Formula & Symmetry & Theory & G_VRH [GPa] & Young's modulus E in the Hill approximation [GPa] & Highest zone-center phonon frequency of the computed cell [cm-1] & Mixing energy relative to Al3As2Bi and Al3As2Sb in the I-4m2 structure [meV atom⁻¹] \\
\hline
Al6As4BiSb & #21 & PET-OMat-S (machine-learned potential) & 33.52 & 84.16 & 355.1 & 0.483 \\